Computed values

r2SCAN+rVV10 predicts that ZrCl4 adsorbed on amorphous Si3N4 with 4.3 NH2 and 4.3 NH per nm² (non-dissociative adsorption, θ = 0.86 nm⁻²) (remark: one small patch, and a learned potential made the glass; the surface is metastable, as it has a lower form) has a d_min(Zr_ads-N_surf) of 2.34 Å, a length of the shortest N-H···Cl H-bond, measured from the surface H atom to the acceptor of 2.38 Å and a largest change in Zr-Cl bond length on adsorption of 0.149 Å. r2SCAN+rVV10 gives ZrCp(NMe2)3 adsorbed on bare AlN(10-10) (coverage 0.59 per nm², intact) (remark: partly dissociated, with a bond stretched by over 18%; at best metastable, as a reacted form is lower in r2SCAN+rVV10) a d_min(Zr_ads-N_surf) of 2.24 Å, a d_min(N_ads-Al_surf) of 1.90 Å, a largest change in Zr-N bond length on adsorption of 0.474 Å, a largest change in Zr-C bond length on adsorption of 0.139 Å and a largest change in C-N bond length on adsorption of 0.040 Å.